DFT results

Crystal & System & Method & Remark & Change in the cell's outward dipole (after the step, with any gaseous product gone, from the surface before the step) [e Å] \\
\hline
(101)-oriented alpha-cristobalite SiO2 with a silanol number of 4.9 OH/nm2 (all single silanols) & reaction Mg-O-H* + Sn(NMe2)4 → Mg-O-Sn(NMe2)3* + HNMe2 (next cycle's ligand exchange; following O-H* + MgCp2 → O-Mg(C5H5)* + CpH and then O-Mg(C5H5)* + H2O → O-Mg(OH)* + CpH; the grafted Mg is bonded to two O and one OH of the surface), 1.63 nm² cell & r2SCAN+rVV10 & the reference surface relaxed to a lower form; the starting fragment isn't quite the equation's & -0.05 \\